DFT results

We ran PBE0-D3(BJ)//ωB97X-D3(BJ) on the gas-phase dissociative electron attachment e⁻ + InH(OEt) → InH⁻ + OEt (remark: not checked against measurements; a structure keeps a stray imaginary mode) and found that its E_th (thermochemical, 0 K) is 1.35 eV. We ran HSE06-D3//r2SCAN+rVV10 on AlMe3 adsorbed on amorphous Ta2O5 with 4.7 OH per nm² (molecular adsorption, coverage 0.79 nm⁻²) (remark: not checked against measurements; one small patch, and a learned potential made the glass; counts from the monomer, though the vapour can be largely dimers; the surface is metastable, as it has a lower form) and found that its adsorption energy E_ads (negative = exothermic) is -1.89 eV. We ran r2SCAN on the Σ39 (752)[-111] symmetric tilt grain boundary in fcc Ir and found that its maximum interstitial hole radius (hole center to nearest nucleus) is 2.31 angstrom. We ran PBEsol ΔSCF on r2SCAN+rVV10 geometries on an N atom (in C2H6N; bonded to 2 C, and to Si of the surface) of reacted Ta(NMe2)5 (split into C8H24N4Ta (on Co and Si) and C2H6N (on Si)) on clean CoSi2(111) surface with Si–Co–Si trilayer termination (coverage = 0.91/nm2) (remark: not checked against measurements; other products may be lower) and found that its ΔE_B(N 1s) relative to the site-averaged E_B of N bound to 2 C and Ta in PDMAT vapor, after adding the adsorbate-free surface's work function is 0.37 eV. When In-substituted AlN in the layered hexagonal phase, kept flat, with In at 4.17% cation-site occupancy (unstressed, disorder represented by a single Al46In2N48 quasirandom cell) is calculated with LDA (remark: not checked against measurements), the energy relative to the wurtzite phase is 212.1 meV per formula unit. We ran PBEsol on r2SCAN+rVV10 geometries on a polar Pca2_1 Hf0.5Zr0.5O2(001) slab between the Ti faces of two TiN(111) electrodes shorted together (8 cation planes thick, ordered alloy, rock-salt TiN strained to fit the film, abrupt single-domain model, polarization counted from cubic fluorite, with 1 O removed for each outermost cation at its top interface, polarized away from the top interface) (remark: not checked against measurements; an energy is sensitive to spin; the film became distorted at an interface; the reference film became distorted at an interface; includes any change in the interface's reconstruction) and found that its uncorrected oxygen removal energy at the stoichiometric interface with respect to O2 at 0 K is 5.35 eV per O removed. When gaseous Si2H5 (name: disilanyl radical) is calculated with ωB97M-V//ωB97X-D3(BJ), the Si 3p AO contribution to the excess-electron MO (optimized anion) is 72 %, the Si 3s AO contribution to the excess-electron MO (optimized anion) is 19 %, the H 1s AO contribution to the excess-electron MO (optimized anion) is 7 % and the root-mean-square orbital radius r_rms of the excess electron (relaxed anion) is 1.9 angstrom. When the reaction OH* + AcOH → OAc* + H2O (AcOH = acetic acid) on OH-terminated amorphous HfO2 (6.7 OH nm⁻²) (1.19 nm² slab cell, gas phase at 10 Pa) is calculated with transition-state theory on rev-vdW-DF2//r2SCAN+rVV10 (remark: not checked against measurements; one patch of a glass that a learned potential made; with estimated vibrations), the −k_B d ln k_des/d(1/T) of the gaseous product at 250 °C is 0.32 eV and the log10 k in s⁻¹ for the product desorption step at 250 °C is 12.8.